Simulation summary

Crystal & Space group & Case & Functional & Remark & Result \\
\hline
non-crystalline In–Ga–Zn oxide with [In]:[Ga]:[Zn] = 5:1:6 & - & O atom (bonded to 3 In and 1 Zn; 2.81 Å from the defect) at interstitial H (charge +1; as a hydroxyl; nearest metals Zn at 2.2 Å, In at 2.5 Å, Zn at 2.5 Å, In at 2.5 Å and In at 2.6 Å) & r²SCAN & such values missed their lab check; a learned potential made the glass & ¹⁷O quadrupole coupling constant (C_Q) 1.58 MHz; quadrupolar asymmetry parameter η_Q 0.67 \\
wurtzite Al0.75Sc0.25N with Si on 6.25% of the cation sites and compensating vacancies on 2.08% of the cation sites & - & (0001) film at +3% biaxial strain, one quasi-random Al32Sc12Si3N48 cell, lowest unconstrained path found for polarization reversal in 48 formula units & HSE06 on r2SCAN+rVV10 geometries & - & computed band gap E_g (at the transition state) 3.8 eV \\
reaction Ru(PhEt)(chd)* + O* → Ru(cyclo[CH2CHCHCHCHCH])(PhEt)* + OH* on Ru(0001) & - & PhEt: ethylbenzene, chd: 1,3-cyclohexadiene & harmonic transition-state theory on r2SCAN+rVV10//rev-vdW-DF2 & the same calculation in rev-vdW-DF2 missed its lab check on barriers; an adsorbate's ring lies on the surface, and has nearly left its metal & log10(k_rev/s⁻¹) at 300 °C, per site at unit coverages -20.6 \\
the reaction Si3H8* → SiH3SiHSiH3* + H* on Co/Si-terminated CoSi(100) precovered with 1.9 (Cp) per nm² & - & 1.56 nm² cell & optB88-vdW//rev-vdW-DF2 & the same calculation in rev-vdW-DF2 missed its lab check on clean surfaces' barriers & reverse barrier height, E_b,rev, from products at infinite separation on the surface 0.74 eV; transition-state energy referenced to the vapour-phase reactant -2.50 eV \\
clean C54-TiSi2(001) & - & surface Ti atom (bonded to 7 Si, and to N and Ti of the adsorbate; 0.2 Å above the adsorbate-free surface's top heavy atom) beside reacted Ti(NEtMe)4 (split into C9H24N3Ti (on Si and Ti) and C3H8N (on Ti)), surface coverage 0.64 nm⁻² & r2SCAN on r2SCAN+rVV10 geometries & the thin slab distorts; the surface is metastable, as it has a lower form; other products may be lower & ground-state Bader charge of Ti 1.44 e; final-state Bader charge of Ti, including the core-hole charge 1.03 e \\
P21/c Hf0.5Zr0.5O2 with 6.25% of the cations replaced by Al and 6.25% by Ta & - & on a (001) polar-phase template at 0% epitaxial strain, in its own energetically favored orientation, one Hf14Zr14Al2Ta2O64 quasirandom configuration & r2SCAN+rVV10 & - & cell volume per cation 33.99 Å³; mean in-plane stress (tensile positive) 1.1 GPa \\
cubic indium phosphide & F-43m, #216 & P-site O complexed with In-site Sn, charge 0, atom: In with 1 O at 2.17 Å and 3 P at 2.55 to 2.59 Å, 2.2 Å from the defect & PBEsol ΔSCF on r2SCAN geometries & such values missed their lab check, which had only other elements; one k-point can split like atoms by about 0.3 eV & In 3d core-level shift relative to the perfect crystal 0.14 eV \\
non-crystalline In–Ga–Zn oxide with [In]:[Ga]:[Zn] = 1:2:1 & - & Ga atom (bonded to 4 O; 3.79 Å from the defect) at an O vacancy with one H 2.4 Å away (charge -1; as H on metal; the missing O was bonded to 3 Ga; the metals nearest to the vacant site are Ga at 1.4 Å, Zn at 2.0 Å, Ga at 2.3 Å, Zn at 3.0 Å and Ga at 3.2 Å) & r²SCAN & such values missed their lab check; a learned potential made the glass; metals trap two of the electrons, and in HSE06 such forms are almost never as stable as charge +1; the sign means little, as η is near 1 & C_Q(⁷¹Ga) -10.4 MHz; quadrupolar asymmetry parameter η_Q 0.97 \\
monoclinic hafnium oxide & P2_1/c, #14 & O-site N complexed with Hf-site Y, charge +3, spin 1/2, on the O site with 3 Hf at a mean 2.08 Å, about C1 symmetry, nucleus: O with 1 N at 1.34 Å, 2 Hf at 2.20 to 2.49 Å and 1 Y at 2.30 Å, 1.34 Å from the atom with the most spin & HSE & - & ¹⁷O Fermi contact term -18.1 MHz; anisotropic ¹⁷O hyperfine coupling constant b (A∥ = a + 2b) -30.0 MHz; C_Q(¹⁷O) -11.7 MHz; electric field gradient asymmetry parameter 0.33; spin density integrated over the atom's Voronoi cell 0.159 electrons; local s-channel spin population (PAW-sphere projection) 0.003 electrons \\
a parallel bilayer of WSi2N4 midway between AbBcBbA BcCaCcB and AbBcBbA CaAbAaC stacking & - & at +2% biaxial strain, sites lettered from the bottom, anions in capitals & optB86b-vdW & not checked against measurements & energy referenced to the AbBcBbA BcCaCcB stacking configuration 14.01 meV per unit cell; interlayer separation measured between the facing planes of atoms 3.070 Å \\
Ir(111), with a quarter layer of O in fcc hollows (2×2) & - & I atom (bonded to Ti) of intact adsorbed TiI4, coverage 0.98 per nm² & r2SCAN ΔSCF on r2SCAN+rVV10 geometries & not checked against measurements; at best metastable, as a reacted form is lower; a bond of the surface opens & core-level I 3d5/2 binding-energy shift (relative to I bonded to Ti in gaseous titanium tetraiodide, after adding the adsorbate-free surface's work function) -2.12 eV; initial-state part of the I 3d5/2 shift (relative to I bonded to Ti in gaseous titanium tetraiodide, after adding the adsorbate-free surface's work function) -0.31 eV; final-state (screening) part of the I 3d5/2 shift (relative to I bonded to Ti in gaseous titanium tetraiodide, after adding the adsorbate-free surface's work function) -1.81 eV \\
Ge(111) with one H on each top Ge atom & - & etch step (*Ge)2GeI2 → the surface without it + GeI2(g) (GeI2 leaving; once the site has reacted with 1 HI), lateral cell area of 1.25 nm² & rev-vdW-DF2//r2SCAN+rVV10 & r2SCAN+rVV10 missed its lab check on barriers; the product is barely a minimum; the saddle may be that of another motion & energy barrier of the back reaction from the adsorbed products 0.00 eV \\
θ-Al2O3 & C2/m & Mg on Al's site, charge 0, spin 1/2, on the Al site with 6 O at a mean 1.93 Å, about C1 symmetry, nucleus: Mg with 6 O at 1.96 to 2.12 Å, part of the defect, 2.12 Å from the atom with the most spin & PBEsol on HSE06 geometries & HSE06, which gave the structure, may spread the hole too far; the isotropic part lacks core polarization & isotropic HFCC of magnesium-25 1.46 MHz; anisotropic ²⁵Mg hyperfine coupling constant b (A∥ = a + 2b) -0.11 MHz \\
one H2 molecule on free-standing monolayer 1H-MoSe2 with one Se vacancy in the upper face & - & in its physisorption well on the upper side & HSE06-D3(BJ) on r2SCAN+rVV10 geometries & the molecule can also react with the sheet & computed occupied–unoccupied gap at the Brillouin-zone centre (80-atom periodic sheet) 1.59 eV \\
amorphous Si3N4 with 4.3 × 10¹⁴ F/cm² and 4.3 × 10¹⁴ NH/cm² & - & etch step H(g) → H (on the site's neighbour N), with none of the surface's bonds parted (the first reaction of H• near the Si-N back bond (to *NH) of (*N)2(*NH)SiF), near the site: one N that starts bonded to H at 1.01, Si at 1.69 and Si at 1.71 Å, 1.16 nm² cell & RPBE//r2SCAN+rVV10 & r2SCAN+rVV10 missed its lab check on barriers; another bond may react more easily; its edge-sharing tetrahedra may be unusually reactive; one patch of a glass that a learned potential made; one site of one small amorphous model; semilocal DFT tends to lower or remove radicals' barriers; the surface is metastable, as it has a lower form & E(TS) − E(adsorbed reactants) 0.60 eV; barrier height relative to the separated reactants 0.73 eV; ΔE‡_rev 1.33 eV; overall activation barrier ΔE‡ (largest uphill difference between any state and a subsequent one) 0.73 eV \\
substitutional Zn on an Al site near the amorphous Al2O3/amorphous InGa3Zn2O8 interface & - & distance to interface 2 = 0.2 Å, in a-Al2O3, O coordination number 4 & HSE & one site in one model & total spin moment in charge state +1 0.00 μ_B; shortest bond length of the Zn atom, to O, charge state +1 1.859 Å; intrinsic atomic orbital (IAO) partial charge of Zn in charge state +1 1.51 e \\
a-SiO2 with 4.1 OH/nm² & - & etch step (*O)3Si(OH) + HF(g) + HF(g) → (*O)3SiF + HF(g) + H2O(g) (HF replacing OH, with a second HF as the proton's relay), four-coordinate silicon site, initial bond distances to oxygen 1.59, 1.61, 1.64 and 1.65 Å, 1.45 nm² cell & transition-state theory on RPBE//r2SCAN+rVV10 & r2SCAN+rVV10 missed its lab check on barriers; one patch of a glass that a learned potential made; one site of one small amorphous model; the surface is metastable, as it has a lower form & log10 of the unimolecular rate constant in s⁻¹ at 25 °C, adsorbed state to transition state -13.3; log10 of the unimolecular rate constant in s⁻¹ at 250 °C, adsorbed state to transition state -2.4; log10 of the unimolecular rate constant in s⁻¹ at 600 °C, adsorbed state to transition state 3.3 \\
monolayer WSe2 & - & etch step Cl2(g) → Cl (held as an anion, near the surface but with no covalent bond to it) + Cl (on 1 Se) (Cl2 breaking its Cl-Cl bond), periodic slab with a lateral area of 1.51 nm² & RPBE//r2SCAN+rVV10 & not checked against measurements & adsorption energy ΔE_ads of the unreacted species (more negative = more strongly bound) 0.03 eV; product energy relative to the separated reactants 1.17 eV \\
Ag at the Σ3(110) twist GB in bcc Mo & - & solute in place of Mo, solute density per area 4.75 nm⁻² & LAK + Landauer transport & the same calculation in r2SCAN missed its lab check on pure metals' clean boundaries; may not be converged & solute-induced increase in specific grain boundary resistance 0.314 fΩ m²; area-specific resistance 1.11 fΩ m²; average electron reflection coefficient 55.2 %; Landauer–Büttiker conductance per unit area 0.4986 ×10¹⁵ S/m² \\
amorphous Y2O3 & - & reaction Y-O + NH3 → Y-NH2 + H-O of one molecule with one Y-O bond, at one 2.19 Å bond picked for a low transition state, with the attacked Y bonded to 6 O, and the leaving O to 3 Y at angles of 113° and 124° to the bond & r2SCAN+rVV10 & barely checked against measurements; a learned potential made the glass; other bonds change too; probably about 0.2 eV too low, to judge by coupled cluster on molecules; the search is unsure in glasses with a metal; the attacked bond doesn't fully break & activation barrier ΔE‡ referenced to the molecule's most stable precursor state at the bond 0.25 eV \\
substrate-free 1L 2H-MoTe2 with one Zr adatom & - & - & HSE & the same atoms are lower as another defect; the spin is unsure; may be a broken-symmetry spin state; such sites, shapes and spins missed their lab check & net spin magnetic moment (q = -1) 3 μ_B \\
a-InGaZnO4 cooled at a rate of 270 × 10¹² K/s & - & Zn atom (neighbours O at 1.93, 1.95, 2.11 and 2.16 Å; nearest metal Ga at 2.98 Å; 3.5 Å from the defect) at an O vacancy (charge +2; the missing O was bonded to 1 In and 2 Ga; nearest metals Ga at 2.0 Å, In at 2.1 Å, In at 2.8 Å, Ga at 3.0 Å and Ga at 3.1 Å) & HSE06 on r2SCAN geometries & such values missed their lab check; a learned potential made the glass; the sign means little, as η is near 1 & nuclear quadrupole coupling constant C_Q of ⁶⁷Zn -18.8 MHz; quadrupolar asymmetry parameter η_Q 0.88 \\
NiCl2* + H* → NiCl* + HCl* at the Si-terminated (111) facet of NiSi2 with 7.8 H per nm² already preadsorbed & - & simulation cell of 1.15 nm² in the surface plane & harmonic transition-state theory on rev-vdW-DF2 & this method missed its lab check on clean surfaces' barriers; the layer rearranges into a higher form than its reference, and a lower one may exist; it may split as it lands & log10(k_f/s⁻¹) at 200 °C, per site at unit coverages 2.6; log10(k_f/s⁻¹) at 300 °C, per site at unit coverages 4.5; log10(k_f/s⁻¹) at 400 °C, per site at unit coverages 5.8 \\
AlH2(N(CH3)3)* on Al-terminated NiAl(100) & - & - & rev-vdW-DF2 & - & minimum Al-Al bond length between adsorbate and surface 2.60 Å; nearest surface Al distance from adsorbate H 1.72 Å; Al–N bond length in the adsorbate 2.08 Å; r_max(C–N), adsorbate-internal bonds 1.49 Å; r_max(Al–H), adsorbate-internal bonds 1.82 Å \\
AbC BaC-stacked ZrSSe on SnSe2, with ZrSSe ordered S-Zr-Se from the bottom & - & site order bottom to top, uppercase = anion, coherently strained layers & r2SCAN+rVV10 & not checked against measurements & total energy relative to the AbC AcB stacking -11.33 meV per unit cell; interlayer separation measured between the facing planes of atoms 3.086 Å; change in electrostatic potential from the bottom vacuum to the top vacuum -114.6 mV; interlayer shear mode frequency in the rigid-layer approximation 15.6 cm^-1; interlayer breathing frequency ω_LB in the rigid-layer model 30.7 cm^-1; electron transfer from the bottom layer to the top layer 0.40 ×10¹² cm⁻² \\
HfO2/SiO2 on strained Si0.5Ge0.5(001) with the in-plane lattice constant of Si & - & O atom (bonded to 1 Si at 1.61 Å and 1 Hf at 2.01 Å with an angle of 141°; 0.1 Å into the amorphous SiO2 from the SiO2/HfO2 interface nearest the channel's lower face) in a stack & HSE06 ΔSCF & atoms' shifts narrowly missed their lab check; one small model of the interface; the alloy is an ordered stand-in & ΔBE(O 1s) vs. the interior mean of the a-SiO2 on the channel's top surface -1.39 eV \\
vacancy on the Si site near the interface of SiO2 and relaxed Si0.25Ge0.75 (001) & - & 1.0 Å into the Si0.25Ge0.75 from interface 1, at a site bonded to 1 Ge + 1 O + 2 Si, Fermi level at the VBM of Si0.25Ge0.75, against Si & HSE & one site in one model; a nearby site is lower; a lower state of another sort isn't counted; includes a wider rearrangement of the stack; its rebonding leaves an atom further out short of a bond; not checked against measurements & formation energy, charge state 0 2.53 eV \\
wurtzite GaN & P63mc & Mn on Ga's site next to interstitial N, in its lowest form at each charge & r²SCAN & not checked against measurements & algebraically smallest eigenvalue of P_ij, the elastic dipole tensor, in the 0 charge state (positive if the crystal expands) 8.9 eV; intermediate principal elastic dipole component, charge 0 (sign convention: positive = expansive) 10.6 eV; elastic dipole tensor, max. principal value (q = 0, > 0 for expansion) 21.2 eV \\
(0001) face of wurtzite-structure ZnO after hydroxylation, carrying 5.6 OH bridges per nm² & - & surface O atom (bonded to H and Zn, and to Si of the adsorbate; donating an H bond to O; 0.6 Å above the adsorbate-free surface's top heavy atom) beside intact adsorbed Si2H6, surface coverage 0.92 nm⁻² & r2SCAN+rVV10 & the slab has an unscreened polarization field; at best metastable, as a reacted form is lower; a bond of the surface opens & oxygen–hydrogen bond length 1.06 Å; oxygen–zinc bond length 2.03 Å; surface–adsorbate O–Si bond length 1.69 Å; H-to-acceptor separation in the H bond donated to oxygen 1.47 Å \\
abstraction reaction Si(CH3)4 + CH3 → Si(CH2)(CH3)3 + CH4 in the gas phase & - & - & transition-state theory with Eckart tunneling on CCSD(T)//ωB97X-D3(BJ) & this method's rates of abstraction were about tenfold off measurements & decadic logarithm of the reaction rate constant in cm³ per molecule per second at 100 °C in the high-pressure limit -18.4; decadic logarithm of the reaction rate constant in cm³ per molecule per second at 200 °C in the high-pressure limit -17.2; decadic logarithm of the reaction rate constant in cm³ per molecule per second at 300 °C in the high-pressure limit -16.3; decadic logarithm of the reaction rate constant in cm³ per molecule per second at 400 °C in the high-pressure limit -15.7 \\
monoclinic gallium oxide & - & H interstitial complexed with an O self-interstitial, total magnetic moment 0 μB for q = +1 and 1 μB for q = 0 & r²SCAN & a lower electronic state was found; one charge is never the lowest (negative U); one vibration describes it poorly; such values missed their lab check & Huang–Rhys factor in charge state +1, starting from the geometry of charge state 0 61; effective phonon energy ħΩ in charge state +1, along the +1/0 configuration coordinate 36 meV; effective phonon energy ħΩ in charge state 0, along the +1/0 configuration coordinate 41 meV \\
amorphous indium zinc oxide with an atomic In:Zn ratio of 1:3 & - & Zn atom (bonded to 4 O; 2.99 Å from the defect) at interstitial H (charge -1; as H on metal; nearest metals Zn at 1.7 Å, Zn at 1.8 Å, Zn at 2.4 Å, Zn at 3.0 Å and Zn at 3.3 Å) & r²SCAN & such values missed their lab check; a learned potential made the glass; it may ionize in a larger cell; usually not the lowest form at this charge & nuclear quadrupole coupling constant C_Q of ⁶⁷Zn -22.8 MHz; quadrupolar asymmetry parameter η_Q 0.84 \\